First-principles data

Q: What does r2SCAN give for orthorhombic Y$_{9}$C (Cmcm, #63)?
A: The ΔE$_{f}$ is -0.10 eV/atom.

Task: estimate the r2SCAN result for monoclinic Y$_{3}$Fe$_{2}$Co$_{4}$Si$_{6}$ (C2/m, #12).
Answer: mass density 5.91 g/cc, signed distance to the hull of all other phases (positive above) 11 meV atom⁻¹, cohesion energy 5.26 eV/atom and density of states at the Fermi level 0.42 per eV per atom

Task: estimate the r2SCAN+rVV10 result for VSnAs2 (C2/m).
Answer: average volume per atom 19.9 A^3/atom

Task: estimate the r2SCAN+rVV10 result for monoclinic IrPtSnSiSb (P2$_{1}$/c, #14).
Answer: average volume per atom 19.6 A^3/atom

Task: estimate the r2SCAN+rVV10 result for CoF2 (Pbcn).
Answer: bulk modulus 111 GPa
Experimentally, CoF2 (P42/mnm) has a bulk modulus of 102 GPa.

Task: estimate the G0W0 from r2SCAN (with r2SCAN's spin-orbit coupling added) result for orthorhombic Rb$_{3}$SbTe$_{4}$ (Cmc2$_{1}$, #36).
Answer: calculated direct QP gap (G₀W₀+SOC) 1.77 eV and lowest direct bandgap relative to the fundamental bandgap (one-shot GW with spin-orbit interaction) 0.00 eV

Q: What does r2SCAN give for monoclinic TiNbSn$_{2}$ (Pm, #6) (spin-restricted)?
A: The mass density is 7.74 g/cc, the cohesion energy is 4.65 eV/atom and the density of states at the Fermi level is 0.321 per eV per atom.

Task: estimate the r2SCAN result for orthorhombic Zr$_{4}$TaB$_{2}$ (Pmmn, #59).
Answer: mass density 7.87 g/cc, signed distance to the hull of all other phases (positive above) 56 meV atom⁻¹, cohesion energy 6.58 eV/atom and density of states at the Fermi level 0.80 per eV per atom

Q: What does r2SCAN give for a tetragonal iron mononitride(113) slab (P4$_{2}$/mmc, #131)?
A: The surface energy is 1.42 J m⁻².

Q: What does r2SCAN give for Ir2PdGe (P21/m)?
A: The average volume per atom is 15.1 A^3/atom.

Task: estimate the r2SCAN result for orthorhombic Co$_{4}$Sn$_{5}$ (Fmmm, #69).
Answer: magnetization M 0.00 μ_B/atom

Q: What does r2SCAN give for an antifluorite lithium sulfide(111) slab (Fm$\bar{3}$m, #225)?
A: The surface energy is 0.39 J m⁻².

Task: estimate the r2SCAN result for a cubic Co$_{8}$B(210) slab (Fm$\bar{3}$m, #225).
Answer: surface energy 2.29 J m⁻²

Q: What does r2SCAN give for monoclinic Sr$_{2}$YSnN$_{3}$ (P2$_{1}$/m, #11)?
A: The mass density is 5.22 g/cc, the signed distance to the hull of all other phases (positive above) is 103 meV atom⁻¹ and the cohesion energy is 4.59 eV/atom.

Q: What does HSE06 give for cubic Be$_{4}$Sn$_{5}$As$_{4}$ (F$\bar{4}$3m, #216)?
A: The calculated band gap is 1.87 eV.

Q: What does r2SCAN+U give for orthorhombic Zn$_{2}$FeScO$_{5}$ (Pmc2$_{1}$, #26)?
A: The ΔE$_{f}$ is -2.31 eV/atom.

Task: estimate the PBEsol result for tetragonal ZrV$_{4}$As$_{2}$ (P4$_{2}$/mnm, #136).
Answer: calculated band gap 0.00 eV

Q: What does r2SCAN give for cubic MnHfF$_{6}$ (Fm$\bar{3}$m, #225)?
A: The highest magnetic moment on any atom is 4.26 μB, the volume magnetization μ$_{0M}$ is 0.00 T and the lowest energy among non-FM spin configurations, referenced to FM is -1 meV per magnetic atom.

Task: estimate the a test of r2SCAN+U's magnetic order (no splitting calculated) result for orthorhombic KCeCl$_{3}$ (Pnma, #62) (remark: not an altermagnet).
Answer: average altermagnetic spin splitting (HSE06) 0.000 eV

Q: What does r2SCAN give for tetragonal FePd$_{2}$Au (I4/mmm, #139)?
A: The magnetization M is 0.99 μ_B/atom.

Task: estimate the r2SCAN result for Sr4O3 (P63/mmc).
Answer: ΔE$_{f}$ -2.39 eV/atom

Task: estimate the r2SCAN+U result for a rhombohedral manganese metasilicate(0001) slab (R$\bar{3}$, #148).
Answer: surface energy 0.86 J m⁻²

Q: What does optB86b-vdW give for SrB2O3(OH)2 (P21)?
A: The magnetization M is 0.00 μ_B/atom.

Task: estimate the r2SCAN result for SrCaAu2As2 (P63/mmc).
Answer: rigidity modulus 33 GPa and Young's modulus E 85 GPa

Task: estimate the r2SCAN result for monoclinic Ba$_{3}$BiO$_{6}$ (P2$_{1}$/c, #14).
Answer: bulk modulus 82 GPa

Q: What does r2SCANh give for rhombohedral CuMoO$_{2}$ (R$\bar{3}$m, #166)?
A: The calculated band gap is 0.00 eV.

Q: What does r2SCAN give for monoclinic Ca$_{3}$RhBi$_{3}$ (P2$_{1}$/m, #11)?
A: The average volume per atom is 30.3 A^3/atom.

Task: estimate the r2SCAN result for Dy2MgS4 (Cmc21).
Answer: rigidity modulus 38 GPa and Young's modulus E 99 GPa

Q: What does r2SCAN give for rhombohedral AlSi$_{3}$ (R3m, #160)?
A: The ΔE$_{f}$ is 0.22 eV/atom.

Q: What does r2SCAN+rVV10 give for cubic ZrCoNi$_{2}$P (F$\bar{4}$3m, #216)?
A: The mass density is 8.07 g/cc, the signed distance to the hull of all other phases (positive above) is 148 meV atom⁻¹, the cohesion energy is 5.50 eV/atom and the density of states at the Fermi level is 0.54 per eV per atom.

Task: estimate the r2SCAN result for a hexagonal germanium dioxide(0001) slab.
Answer: E$_{vac}$ − E$_{VBM}$ 8.71 eV

Q: What does HSE06 give for zinc blende manganese telluride?
A: The calculated minimum direct energy gap is 2.79 eV.
In experiments on MnTe (zincblende, F-43m), the band gap is 3.2 eV (film, metastable, MBE-grown).